Simulation summary

PBE0 gives ordered LaAl₀.₅Ga₀.₅O₃ in R3̄, rhombohedral (remark: doubtful: it includes the strain energy of another functional's geometry) a mixing energy relative to LaAlO₃ and LaGaO₃ in the R3̄c structure of 3.604 meV atom⁻¹.